First-principles data

first transition state in the aqueous cleavage of the Sn-O bond of Sn(CH3)(OH)2-OSn(OH)2CH3 (a cluster model of a tin-oxo resist) by H2O2 (keeping its O-O bond), 3 further explicit waters, etchant at 1 mol/L, a path on which the metal first binds the new group; at this point: Sn-O forms and 2 H transfers by ωB97M-V/SMD//B3LYP-D4 → Sn–O(leaving group) Wiberg bond index 0.61, intrinsic atomic orbital partial charge on the central tin atom 1.83 e, charge of the departing O atom in the intrinsic atomic orbital basis -1.02 e, Sn-O Wiberg bond order (forming bond) 0.33
Si0.5Ge0.5(100)-(2×1), with one Cl on each dimer atom, etch step (*Ge)(*GeCl)(*Si)SiCl + HCl(g) → (*Ge)(*Si)SiCl2 + *GeHCl (HCl breaking the Si-Ge dimer bond), 1.22 nm² cell by transition-state theory on ωB97M-V//r2SCAN+rVV10 (remark: r2SCAN+rVV10 missed its lab check on barriers; one random arrangement of the alloy) → log10 of the reaction rate per free site (s⁻¹) from the gas at 1 Torr and 25 °C -25.2, log10 of the reaction rate per free site (s⁻¹) from the gas at 1 Torr and 250 °C -13.1, log10 of the reaction rate per free site (s⁻¹) from the gas at 1 Torr and 600 °C -6.6, log10 of the surface reaction rate constant in s⁻¹ at 25 °C, from the adsorbed state -18.4
the reaction MoOBr* → MoO* + Br* on Mo(110) by optB88-vdW//rev-vdW-DF2 (remark: the same calculation in rev-vdW-DF2 missed its lab check) → activation energy from the adsorbed reactant 0.32 eV
RhSi [P213], 0.2 at.% excess Si by PBEsol + transition-state theory with r2SCAN vibrations (remark: the same calculation in r2SCAN missed its lab check on diffusion in compounds; a lower path may exist) → local Arrhenius slope at 300 °C, as an activation energy, of the net-transport (not tracer) diffusivity of Si 3.44 eV, log10 of the mass-transport (non-tracer) diffusion coefficient of Si in cm²/s at 100 °C -44.3, log10 of the mass-transport (non-tracer) diffusion coefficient of Si in cm²/s at 300 °C -28.1, log10 of the mass-transport (non-tracer) diffusion coefficient of Si in cm²/s at 400 °C -23.6
amorphous HfO₂ surface with an OH density of 6.7 nm⁻², HfCl4 adsorbed on a full inhibitor layer of trimethoxy(propyl)silane (bound by Si(nPr)(OMe)3 + H* → SiC5H13O2* + CH4O; 2.5 per nm²), less one molecule per cell,, 1.19 nm² cell by HSE06-D3(BJ)//r2SCAN+rVV10 (remark: not checked against measurements; includes a rearrangement of the surface; one patch of a glass that a learned potential made) → adsorption energy for molecular (undissociated) adsorption, negative if favourable -1.97 eV
θ-TaN(0001), with a full layer of NH in the places of the next N, surface Ta atom (bonded to 6 N; 4.1 Å below the surface's top heavy atom; one of 12 alike) by PBEsol ΔSCF on r2SCAN+rVV10 geometries (remark: its lab check passed, but had no case like this; an idealized termination; the slab is probably too thin, so it may be 0.4 eV off) → Ta 4f7/2 core-level shift with respect to the substrate line -0.44 eV
an extra H atom in amorphous Ta50N32O18, in one cell, at the highest saddle of the easiest endless path, with nearby atoms Ta 1.86, Ta 1.93, Ta 1.96 Å away by r2SCAN (remark: a learned potential made the glass) → Bader charge on H -0.58 e, partial atomic volume Ω_H (rough estimate) 2.4 Å^3, largest displacement of any host atom (here Ta) 0.09 angstrom
aqueous half-reaction [CoCl4(H2O)2]⁻ + e⁻ ⇌ [CoCl4]²⁻ + 2 H2O by ωB97M-V/C-PCM//B3LYP-D4 with no outer waters and a literature proton hydration energy (remark: the same calculation in ωB97M-V/SMD missed its lab check; a closed shell was kept, though an open one is lower; a structure keeps a stray imaginary mode) → standard reduction potential E° versus the standard hydrogen electrode 2.35 V
gaseous NI3, name: nitrogen triiodide by r2SCAN-D4//ωB97X-D3(BJ) (remark: this method's mean absolute error is over its lab check's limit) → ionization energy without geometry relaxation 8.48 eV
melt-quenched amorphous InGaZnO₄ (quench rate 270 K/ps), O atom (bonded to 1 In, 1 Ga and 1 Zn; 3.34 Å from the defect) at an O vacancy (charge 0; the missing O was bonded to 1 In, 1 Ga and 2 Zn; nearest metals Ga at 1.5 Å, In at 1.9 Å, Zn at 2.2 Å, Zn at 2.5 Å and In at 3.5 Å) by LAK on r2SCAN geometries (remark: such values missed their lab check; a learned potential made the glass) → electric quadrupole coupling constant C_Q of the O-17 nucleus 5.21 MHz
fluorine incorporated in place of oxygen in an amorphous oxide of In, Ga and Zn in the atomic ratio 1:2:1, at an O site originally bonded to Zn at 1.93 Å, Zn at 1.94 Å, Zn at 2.01 Å, Ga at 2.02 Å by r2SCAN (remark: a learned potential made the glass; not checked against measurements; one site in one model) → reaction energy for filling the oxygen vacancy with ½F₂ (charge state 0 → +1, Fermi level at the CBM, negative if favorable) -4.95 eV, reaction energy for filling the oxygen vacancy with ½F₂ (charge state +2 → +1, Fermi level at the CBM, negative if favorable) -4.27 eV
structural model 2 of the Si(001)/SiO₂ interface, Si dangling bond (backed by three Si, a model of the Pb1 centre) near the interface, 1.1 Å into the Si from interface 2, total charge 0, reaction: Si• + H2 → Si-H + H by HSE06 (remark: one path at one site in one model; the released atom ends up bonded, not free; this method missed its lab check) → ΔE_IS vs. DB⁰ + H₂(g) 0.23 eV, E_TS − E(DB⁰) − E(H₂, gas) 1.25 eV, formation energy of the final state from the neutral dangling bond and gas-phase H₂ 0.60 eV, ΔE_rxn (separated reactants → separated products) 1.23 eV
Ge–Si bond cleavage in Ge(SiH₃)₂(OH)-SiH₃ (a cluster model of SiGe) by HF in aqueous solution, 3 further explicit waters, etchant at 1 mol/L, direct path with no adduct by ωB97M-V/SMD//B3LYP-D4 (remark: this method missed its lab check) → electronic energy of the pre-reaction complex with respect to the separated reactants -34.5 kJ mol⁻¹, electronic energy of the transition state relative to the separated reactants (Ge-F forms, Ge-Si breaks and 2 H transfers) 109.8 kJ/mol, electronic energy of the exit-channel complex relative to the separated-reactant asymptote -57.0 kJ mol⁻¹
gaseous POBr⁺, doublet, cation of: bromooxophosphorus by ωB97X-D3(BJ) → P partial atomic charge (Hirshfeld) 0.73 e, O partial atomic charge (Hirshfeld) -0.10 e, Br partial atomic charge (Hirshfeld) 0.38 e, net Hirshfeld spin population at the P site 0.43, net Hirshfeld spin population at the O site 0.27, net Hirshfeld spin population at the Br site 0.30
polar orthorhombic (Pca21) Hf₀.₅Zr₀.₅O₂ with Y on 6.25% of the cation sites and compensating vacancies on 1.56% of the O sites, clamped to the polar phase's (111) plane at -1% biaxial strain, in its own lowest orientation, one quasi-random Hf15Zr15Y2O63 cell by LDA (remark: not checked against measurements) → energy difference from the polar Pca2_1 film, E − E_film(Pca2_1) -0.2 meV per formula unit
Si_C defect near the polar-face SiO₂/4H-SiC interface, 0.4 Å into the 4H-SiC from interface 2, the C face, (000-1), of 4H-SiC against SiO2, at a site bonded to 4 Si by HISS (remark: one site in one model; one charge is only metastable; the same calculation in HSE06 missed its lab check) → 0/-1 CTL referenced to the 4H-SiC VBM 5.19 eV
CuBe [No. 221], anti-phase boundary on the (112) plane, with a shift of 1/2[11-1] by LDA on r2SCAN geometries (remark: the same calculation in r2SCAN missed its lab check) → planar fault energy 396 mJ/m²
Al₇BN₈ [No. 8], Na atom occupying a B lattice site, an ordered alloy by HSE06 → zero-phonon transition energy for electron capture by the q = -1 defect 3.77 eV, reorganization energy for electron capture by the q = -1 defect 0.78 eV, avg. phonon energy (e⁻ capture at q = -1) 82 meV, lower bound on the Huang–Rhys factor S for electron capture in charge state -1 9.5, classical nonradiative multiphonon (NMP) barrier for electron capture in charge state -1 2.89 eV, peak photon energy emitted if electron capture by the -1 charge state is radiative 3.00 eV
monoclinic (P21/c) HfO2 with Ce on 6.25% of the cation sites, clamped to the polar phase's (111) plane at -1% biaxial strain, in its own lowest orientation, one quasi-random Hf30Ce2O64 cell by r2SCAN+rVV10 (remark: the monoclinic phase is strongly distorted) → density (ρ) 9.892 g/cm³, effective polar phonon frequency 268 cm-1
gas-phase reaction AlH2(iPr-amd) → AlH2(CH3) + CH3CH(CH3)NCNCH(CH3)CH3, iPr-amd: N,N'-diisopropylacetamidinate by ωB97M-V//PBE0-D3(BJ) (remark: this method missed its lab check on main-group barriers; the saddle lies below the separated products; a bond opens before this saddle, over an unknown barrier) → activation enthalpy ΔH‡ at 298 K, one step 252.0 kJ mol⁻¹
reactant complex of the gas-phase reaction Ru(C2H5)Cp(CO)2 + SiF(OSiH3)3 → RuCpF(CO)2 + Si(OSiH3)3(CH2CH3), singlet; second reactant: a molecular model of a fluoride; surface modeled: silica by ωB97X-D3(BJ) → ΔS(298 K, 1 bar) relative to separated reactants -193.6 J/(mol K), sum of Hirshfeld atomic charges Σq over the fragment from reactant 1 0.03 e
hydroxylated α-Al2O3(0001), with 15.3 bridging OH per nm², Cl atom (in Cl2Ti; bonded to Ti; one of 2 alike) of the adsorbed product of the step O-H* + O-TiCl3* → (O)2TiCl2* + HCl (earlier: TiCl4 binds at O-H and loses Cl as HCl), coverage 0.73 per nm² by r2SCAN ΔSCF on r2SCAN+rVV10 geometries (remark: its lab check passed, but had no case like this; the product may have lower forms) → Cl 2p3/2 binding energy (referenced to the vacuum level of the adsorbate-free surface, calibrated to one measured line) 202.34 eV
CHCCC(ads) → CHC(ads) + C2(ads) on Ru(0001) by rev-vdW-DF2 (remark: not checked against measurements) → energy change of the surface reaction, each species adsorbed on its own -0.20 eV
Si substituting for Sn in free-standing monolayer 1T-SnSe₂ by r2SCAN+rVV10 (remark: not checked against measurements) → formation energy when neutral (from diamond-structure Si and α-Sn) 0.44 eV
amorphous oxide with a metal composition of In:Ga:Zn = 1:4:1, Ga atom (bonded to 4 O at 1.83 to 1.87 Å) (the 4th highest in coupling of 4 such), defect-free, quenched sample 1 by r2SCAN (remark: such values missed their lab check; a learned potential made the glass) → ⁷¹Ga quadrupole coupling constant (C_Q) -15.0 MHz, quadrupole asymmetry parameter η 0.12
Si (silicon), complex formed by an interstitial Cr atom and B on a lattice site, charge +1, spin 2, about Cs symmetry, nucleus: Si with 1 B at 2.09 Å and 3 Si at 2.39 Å, 4.32 Å from the atom with the most spin by DD-PBE0 on HSE06 geometries (remark: the isotropic part lacks core polarization) → Fermi-contact hyperfine coupling a for silicon-29 -8.93 MHz, ²⁹Si anisotropic HFCC A_aniso (A∥ = A_iso + 2A_aniso) -0.48 MHz
amorphous SiO₂ surface with an OH density of 4.1 nm⁻², reaction O-SiH3* + H2O → O-SiH2(OH)* + H2 (co-reactant's ligand exchange; following O-H* + SiH3(NiPr2) → O-SiH3* + HNiPr2; the grafted Si is bonded to one O of the surface), 1.45 nm² cell by r2SCAN+rVV10 (remark: one patch of a glass that a learned potential made) → transition-state Bader charge of the reacting Si atom 3.02 e
aqueous-phase peroxyacetic acid oxidation of the Ge-H bond in a Ge(SiH₃)₂F-H cluster representing SiGe, 3 further explicit waters, etchant at 1 mol/L, multistep oxidation by PBE0-D3(BJ)/SMD//B3LYP-D4 (remark: this method missed its lab check; B3LYP-D4 and ωB97M-V disagree, so the saddle may be misplaced; ωB97M-V's barriers for Ge and SiGe are far above those from measured etch rates) → effective activation Gibbs energy at 25 °C (maximum rise above the lowest preceding minimum, reactants included) 99.8 kJ mol⁻¹, common logarithm of the transition-state theory (TST) rate per bond per second in 1 molar etchant at 25 °C -4.7
2×1 reconstruction of the clean Si(001) surface, reaction S (adatom) + Si (top layer) → S (top layer) + Si (adatom) (an adatom's exchange into the top layer), 2.36 nm² cell by RPBE//r2SCAN+rVV10 (remark: not checked against measurements; a bare dimer is flat rather than buckled in some state) → reaction energy (ΔE_rxn) 1.03 eV, ΔE_r (product at best site found) 0.71 eV
gallium zinc oxide (amorphous, 5 Ga per 1 Zn), O atom (neighbours Ga at 1.89 Å (which has 5 O), Ga at 1.89 Å (4 O), Ga at 1.92 Å (3 O); 2.62 Å from the defect) at an O vacancy holding one H (charge 0; as H on metal; the missing O was bonded to 3 Ga; nearest metals Ga at 1.3 Å, Ga at 1.7 Å, Ga at 2.8 Å, Ga at 3.3 Å and Ga at 3.5 Å) by r2SCAN (remark: a learned potential made the glass; this form is never the stable one in HSE06) → local s spin magnetization inside the PAW sphere 0.005 electrons, on-site p spin magnetisation within the PAW radius 0.046 electrons
bare TiN(100), tetrakis(dimethylamido)hafnium adsorbed on a full inhibitor layer of bis(dimethylamino)dimethylsilane (bound by SiMe2(NMe2)2 → SiC4H12N* + C2H6N*; 1.1 per nm²), less one molecule per cell,, 1.78 nm² cell, gas at 10 Pa by transition-state theory on rev-vdW-DF2//r2SCAN+rVV10 (remark: not checked against measurements; with estimated vibrations) → log10(θ) at adsorption-desorption equilibrium for the intact molecule, 250 °C, reactions ignored 0.0
scission of CHCHCHCHCH* into CHCHCCHCH* and H* on the (100) face of the δ phase of Ni₂Si terminated by Ni (axes b < a < c) by rev-vdW-DF2 → C–H distance in the transition state, breaking bond 1.41 angstrom, magnitude of the imaginary vibrational wavenumber at the saddle point, slab kept rigid 703 cm-1, q_Bader(ads) at the TS -1.30 e, ZPE correction to the forward barrier -0.14 eV